Task: estimate the SCAN result for a neutral vacancy on the Cs sublattice in Cs2CuF6 in Fm-3m, cubic (36-atom supercell).
Answer: net spin moment of the cell 3 μB and largest spin moment on one atom 0.485 μB

Q: What does DFT (PBEsol) give for a neutral C vacancy (next to 3 Ga and 1 V) in GaVC2 in R3m (28-atom cell) (remark: doubtful: the moment doesn't fit the electron count, so bands are partly filled on this k-mesh)?
A: The net spin moment of the cell is 1.558 μB and the largest spin moment on one atom is 1.068 μB.

Task: estimate the PBE+U result for a substitutional Sb impurity at the Co site in stannite-type copper cobalt tin sulfide (1 in every 4 substituted) (remark: doubtful: the moment doesn't fit the electron count, so bands are partly filled on this k-mesh).
Answer: net spin moment of the cell 2.631 μB and largest spin moment on one atom 2.580 μB

Task: estimate the r2SCAN meta-GGA result for a neutral vacancy on the Al sublattice in AlPSe4 in C2, monoclinic (36-atom supercell).
Answer: net spin moment of the cell 1 μB and largest spin moment on one atom 0.236 μB

Q: What does rSCAN give for a substitutional Ag impurity at the Cd site (3-fold site) in KCd4P3 in R-3m, rhombohedral (25% Ag-doped, under -3% (0001) epitaxial strain) (remark: doubtful)?
A: The net spin moment of the cell is 0.285 μB and the largest spin moment on one atom is 0.083 μB.

Task: estimate the r2SCAN meta-GGA result for W substituting for Ta in TaRuSb in F-43m (1 in 8) (remark: doubtful: the moment doesn't fit the electron count, so bands are partly filled on this k-mesh).
Answer: net spin moment of the cell 0.778 μB and largest spin moment on one atom 0.492 μB

Q: What does DFT (PBE) give for a neutral vacancy on the Al sublattice (site 2 of 4) in Al4As3Sb in Cm, monoclinic ((10-10) biaxial strain ε = +1.2% (indexed on the ordered crystal's axes), 32 atoms per cell) (remark: doubtful)?
A: The net spin moment of the cell is 0.999 μB.

Task: estimate the DFT (PBE) result for Ga substituting for Si in β-cristobalite SiO2 in I-42d (under +1% of biaxial strain in the (001) plane, 1 in 8).
Answer: net spin moment of the cell 1 μB and largest spin moment on one atom 0.122 μB

Task: estimate the AM05 result for N substituting for O (site 3 of 4) in LaScSi2O7 in C2 (14.3% N).
Answer: net spin moment of the cell 1 μB and largest spin moment on one atom 0.505 μB

Task: estimate the HSE06+D3(BJ)-ATM result for a neutral vacancy on the Ga sublattice in In5GaAs5Sb in P3m1, trigonal (48-atom supercell) (remark: doubtful).
Answer: net spin moment of the cell 0.500 μB and largest spin moment on one atom 0.091 μB

Task: estimate the LAK result for Bi substituting for Ti in MgB2TiO6 in R-3 (1 in 4).
Answer: net spin moment of the cell 1 μB and largest spin moment on one atom 0.147 μB

Task: estimate the LAK result for a neutral Mg vacancy (4-fold site) in Mg2AsI in R3m (28-atom cell) (remark: doubtful: the moment doesn't fit the electron count, so bands are partly filled on this k-mesh).
Answer: net spin moment of the cell 1.004 μB and largest spin moment on one atom 0.377 μB

Task: estimate the PBE+D2 result for a substitutional C impurity at the N site (next to 3 Ga and 3 Sc) in YScGaN3 in P3m1, trigonal (1 in every 12 substituted) (remark: doubtful).
Answer: net spin moment of the cell 0.949 μB

Q: What does DFT-LDA give for a substitutional Bi impurity at the Ti site in Pb2ZrTiO6 (PZT 50/50) in P4mm, tetragonal (1 in every 4 substituted) (remark: doubtful: the moment doesn't fit the electron count, so bands are partly filled on this k-mesh)?
A: The net spin moment of the cell is 0.777 μB and the largest spin moment on one atom is 0.158 μB.

Q: What does DFT-LDA give for a substitutional Zn impurity at the Li site in alpha-lithium aluminate (1 in every 16 substituted)?
A: The net spin moment of the cell is 0.925 μB and the largest spin moment on one atom is 0.304 μB.

Task: estimate the r2SCAN meta-GGA result for a neutral vacancy on the In sublattice (site 4 of 4) in In7As6Sb in I-4m2, tetragonal (28-atom supercell) (remark: doubtful).
Answer: net spin moment of the cell 0.427 μB and largest spin moment on one atom 0.042 μB

Q: What does DFT (PBE) give for a neutral vacancy on the Sc sublattice in ScInN2 in R-3m, rhombohedral (28-atom supercell) (remark: doubtful: the moment doesn't fit the electron count, so bands are partly filled on this k-mesh)?
A: The net spin moment of the cell is 0.835 μB and the largest spin moment on one atom is 0.072 μB.

Task: estimate the DFT (PBEsol) result for a neutral vacancy on the Si sublattice (next to 4 Si) in Ge3Si5 in Amm2, orthorhombic (32-atom simulation cell, +4.5% equibiaxial strain parallel to (001)) (remark: doubtful).
Answer: net spin moment of the cell 0.213 μB and largest spin moment on one atom 0.023 μB

Q: What does r²SCAN+D3(BJ)-ATM give for Ta substituting for Sn in SnSSe in P-3m1 (under -0.8% of biaxial strain in the (0001) plane (on the ordered crystal's own axes), 12.5% Ta) (remark: doubtful: the moment doesn't fit the electron count, so bands are partly filled on this k-mesh)?
A: The net spin moment of the cell is 0.555 μB and the largest spin moment on one atom is 0.142 μB.

Q: What does WC give for a substitutional C impurity at the N site (next to 3 Al and 1 Sc) in ScAlN2 in R3m, rhombohedral (1 in every 14 substituted)?
A: The net spin moment of the cell is 1 μB and the largest spin moment on one atom is 0.684 μB.

Q: What does DFT (PBE) give for a substitutional I impurity at the S site in a sheet of HfS2 (hafnium disulfide) (1 in every 24 substituted) (remark: doubtful)?
A: The net spin moment of the cell is 0.248 μB and the largest spin moment on one atom is 0.013 μB.

Task: estimate the PBEsol+D3 result for a neutral In vacancy in InGa2AlO6 in R3 (40-atom cell).
Answer: net spin moment of the cell 2.999 μB and largest spin moment on one atom 0.304 μB

Task: estimate the rSCAN result for a substitutional C impurity at the N site (site 2 of 4) in Sc2AlN3 in P2/m, monoclinic (C doping level: 16.7%) (remark: doubtful).
Answer: net spin moment of the cell 0.129 μB and largest spin moment on one atom 0.051 μB

Task: estimate the DFT-LDA result for a neutral vacancy on the Hf sublattice (site 1 of 2) in Hf3ZrO8 in Pmm2, orthorhombic (24-atom supercell).
Answer: net spin moment of the cell 4 μB and largest spin moment on one atom 0.698 μB